rev-vdW-DF2 run on dissociation of adsorbed CH3OH into adsorbed CH2OH and H on Mo(321) with 2.4 preadsorbed Cp ligands per nm², A = 1.67 nm² (remark: this method missed its lab check on clean surfaces' barriers; the layer has a lower arrangement that the search missed; any barrier to entering the layer is left out) finished: E_TS − E(gas-phase reactant) = 0.13 eV
optB88-vdW//rev-vdW-DF2 run on reaction Ru(C2H5)Cp(CO)2* → Ru(C2H4)Cp(CO)2* + H* on Ru(10-15) precovered with 8.9 O per nm², A = 1.69 nm² (remark: the same calculation in rev-vdW-DF2 missed its lab check on clean surfaces' barriers; the layer has a lower arrangement that the search missed; the layer rearranges into a higher form than its reference, and a lower one may exist; the search may have missed a lower arrangement of the layer; further bonds break past the saddle) finished: E_TS − E(gas-phase reactant) = -0.53 eV